According to r²SCAN+rVV10, 4H-SiC(0001), with one H on each top Si atom, after adsorbing 4.1 H per nm² (periodic surface cell, 0.98 nm² in area) (remark: a rebuilt layer, which a real surface needn't reach; from a provisional projection; on the hexagonally stacked one of this polytype's two terraces) has a mean H-C ICOHP (added H bonded to 1 C) of -8.56 eV and a mean H-C bond order ICOBI (added H bonded to 1 C) of 0.91.